Simulation summary

a mean-field microkinetic model on rev-vdW-DF2 (worse than guessing on published processes) gives Mo growth on Mo(111) by thermal ALD, half-cycle A: Mo(C6H6)2, half-cycle B: H2 (doses: 10 Pa for 2 s then 100 Pa for 10 s, with 5 s purges) (remark: this model missed its lab check; the model has no sink for the precursor's carbon, so any that stays limits growth; no growth of Mo, with solid C favoured; that may be false, as this functional puts deposition too far uphill) a net Mo growth per cycle (200 °C) of 0.00 atoms/nm² and a net Mo growth per cycle (300 °C) of 0.00 atoms/nm².
a mean-field microkinetic model on rev-vdW-DF2 (worse than guessing on published processes) gives thermal ALD of MoSi2 on Si-terminated hexagonal MoSi2(10-11) from MoCl5, then SiCl4, then H2 (doses: 10 Pa for 2 s then 100 Pa for 10 s then 100 Pa for 10 s, with 5 s purges) (remark: this model missed its lab check; some by-products' volatility is assumed; saturation is unsure, as dense layers rebuild the surface; etching; that may be false, as this functional puts deposition too far uphill) a net Mo growth per cycle (300 °C) of -0.66 atoms/nm² and a net Si growth per cycle (300 °C) of -1.3 atoms/nm².